Calculated properties

Calculations on ZrO2 + 6.25 at.% Sb (cation basis), orthorhombic Pbca, antipolar, with 1.56% of O sites empty to balance the dopant charge (zero external stress, random alloy modelled by one Zr30Sb2O63 SQS) with DFT (PBEsol) (remark: not checked against measurements) yield a smallest of the three pseudocubic lattice parameters of 5.032 angstrom, a b_pc (a_pc ≤ b_pc ≤ c_pc) of 5.096 angstrom and a longest pseudocubic lattice parameter of 5.267 angstrom.
With rev-vdW-DF2, we obtain for the band of the rock of CH3 bonded to N (the 2nd highest in wavenumber of 4 such; 2 modes per cell) at the reacting site before the step O-H* + O-SiMe2(NMe2)* → (O)2SiMe2* + HNMe2 (earlier: SiMe2(NMe2)2 binds at O-H and loses NMe2 as HNMe2) on amorphous SiO2 with a surface OH density of 4.1 nm⁻² (cell area 1.5 nm²) (remark: such values missed their lab check in r2SCAN+rVV10; one small patch, and a learned potential made the glass) an intensity-weighted ⟨ν̃_harm⟩ of 1142 cm^-1.
Calculations on a Ga atom (neighbours O at 1.82, 1.85, 1.85 and 1.88 Å; nearest metal Zn at 2.82 Å) in amorphous InGaZnO4 (defect-free, quenched sample 6) with HSE06 ΔSCF on r2SCAN geometries (remark: not checked against measurements; a learned potential made the glass) yield a ΔBE(Ga 2p) relative to the Ga mean in the defect-free film of 0.21 eV.
Calculations on the Si adatom on the Si-terminated (101) surface of ThSi2-type LaSi2 (surface reconstruction not considered) with RPBE + transition-state theory with r2SCAN vibrations (remark: the same calculation in r2SCAN missed its lab check on pure metals' adatoms; its lowest form is Si vacancy plus 2 × Si adatom; a lower path may exist; another, rearranged cut of this plane is lower; this ideal face wouldn't be stable in equilibrium) yield a log10 D_defect (cm²/s) at 300 °C, ∥ [010] of -7.9.